DFT results

Compound	Symmetry	Case	Method	Remark	Result
TaV4Mo	F-43m	Fe substituting for V, 1 in 16	DFT (PBEsol)	doubtful: the average over energy may be far from the value at the Fermi level itself, and can even change the other way	DOS within ~0.4 eV of EF 0.659 states/eV per atom
cuprite Cu₂O	-	neutral Cu-site vacancy (V_{Cu}), 24-atom cell, O-rich	DFT (PBEsol)	-	ΔEf -0.10 eV